First-principles data

Q: What does r2SCAN give for Ba₂CaPd₄In₃ (P-4m2, tetragonal)?
A: The lightness (L*) is 79, the CIELAB a* is 4, the b* (CIELAB color) is 18 and the CIELAB chroma is 18.

Q: What does r2SCAN give for Pd3Pt (I4/mmm)?
A: The lightness (L*) is 88, the CIELAB a* is 1, the b* (CIELAB color) is 3 and the CIELAB chroma is 4.

Q: What does r2SCAN give for Sr₂PdIn₈ (P4/mmm, tetragonal)?
A: The lightness (L*) is 90, the CIELAB a* is -2, the b* (CIELAB color) is 2 and the CIELAB chroma is 3.

Q: What does r2SCAN give for Sc₂AuSe (Cmcm, orthorhombic)?
A: The lightness (L*) is 69, the CIELAB a* is 1, the b* (CIELAB color) is 12 and the CIELAB chroma is 12.